Calculated properties

crystal; symmetry; functional; volume [Å3/atom]
Zr2Pt9Zn; P4/mmm, no. 123; DFT-r2SCAN; 15.8
NiPt2Au; P4mm; DFT-r2SCAN; 14.7
Cu2ZrGa; Fm-3m, no. 225; DFT-r2SCAN; 14.8
PdPt2Sn6; P-3m1, no. 164; DFT-r2SCAN; 22.7